When the 119Sn Mössbauer spectrum of IrIn$_3$Sn in C2/m is calculated with r²SCAN, the Sn Mössbauer isomer shift with respect to CaSnO$_3$ or SnO$_2$ is 2.13 mm/s, the nuclear quadrupole splitting of Sn is -1.23 mm/s, the tin electric field gradient (V$_{zz}$) is 14.8 ×10²¹ V/m² and the tin electric field gradient (EFG) asymmetry parameter is 0.18.

When the 119Sn Mössbauer spectrum of ScCoSn in P-62m is calculated with r²SCAN, the Sn Mössbauer isomer shift with respect to CaSnO$_3$ or SnO$_2$ is 1.64 mm/s.

We ran r²SCAN on the 119Sn Mössbauer spectrum of Ba$_2$Mg$_4$SnGe$_3$ in P-4m2 and found that its Sn Mössbauer isomer shift with respect to CaSnO$_3$ or SnO$_2$ is 2.17 mm/s, its nuclear quadrupole splitting of Sn is 2.26 mm/s, its tin electric field gradient (V$_{zz}$) is -27.3 ×10²¹ V/m² and its tin electric field gradient (EFG) asymmetry parameter is 0.00.

We ran r²SCAN on the 119Sn Mössbauer spectrum of Ca$_2$Pt$_2$In$_3$Sn in Cm and found that its Sn Mössbauer isomer shift with respect to CaSnO$_3$ or SnO$_2$ is 1.80 mm/s, its nuclear quadrupole splitting of Sn is -0.91 mm/s, its tin electric field gradient (V$_{zz}$) is 10.8 ×10²¹ V/m² and its tin electric field gradient (EFG) asymmetry parameter is 0.29.

We ran r²SCAN+rVV10 on the 119Sn Mössbauer spectrum of Ba$_2$SnTe$_5$ in Pnma and found that its Sn Mössbauer isomer shift with respect to CaSnO$_3$ or SnO$_2$ is 1.98 mm/s, its nuclear quadrupole splitting of Sn is 0.97 mm/s, its tin electric field gradient (V$_{zz}$) is -11.7 ×10²¹ V/m² and its tin electric field gradient (EFG) asymmetry parameter is 0.18.

We ran r²SCAN on the 119Sn Mössbauer spectrum of Rh$_2$Pt$_6$Sn in P4$_2$/mnm and found that its Sn Mössbauer isomer shift with respect to CaSnO$_3$ or SnO$_2$ is 1.05 mm/s, its nuclear quadrupole splitting of Sn is -0.31 mm/s, its tin electric field gradient (V$_{zz}$) is 3.62 ×10²¹ V/m² and its tin electric field gradient (EFG) asymmetry parameter is 0.53.

When the 119Sn Mössbauer spectrum of SnV(PO4)2 in P21/m is calculated with r²SCAN, the Sn Mössbauer isomer shift with respect to CaSnO$_3$ or SnO$_2$ is 0.11 mm/s, the nuclear quadrupole splitting of Sn is 0.68 mm/s, the tin electric field gradient (V$_{zz}$) is -7.27 ×10²¹ V/m² and the tin electric field gradient (EFG) asymmetry parameter is 0.92.

We ran r²SCAN+rVV10 on the 119Sn Mössbauer spectrum of Ca2SnBr6 in R-3m and found that its Sn Mössbauer isomer shift with respect to CaSnO$_3$ or SnO$_2$ is 4.27 mm/s, its nuclear quadrupole splitting of Sn is -0.12 mm/s, its tin electric field gradient (V$_{zz}$) is 1.43 ×10²¹ V/m² and its tin electric field gradient (EFG) asymmetry parameter is 0.00.